crystal & space group & system & method & carbon-13 contact hyperfine coupling [MHz] & dipolar ¹³C hyperfine coupling constant T (A∥ = a$_{iso}$ + 2T) [MHz] & Voronoi atomic spin population ρ [electrons] \\
\hline
C & Fd-3m & N on C's site next to Sn on C's site, charge 0, spin 1/2, about Cs symmetry, nucleus: C with 4 C at 1.53 to 1.55 Å, 2.35 Å from the atom with the most spin & DD-PBE0 on HSE06 geometries & 14.3 & 1.46 & 0.013 \\
4H-SiC & - & iridium substitutional on silicon, 4H polytype, charge 0, spin 1/2, on the hexagonal site of Si, about Cs symmetry, nucleus: C with 3 Si at 1.86 to 1.90 Å and 1 Ir at 1.99 Å, 1.99 Å from the atom with the most spin, mean of 2 alike & PBEsol on HSE06 geometries & -1.45 & 5.12 & 0.060 \\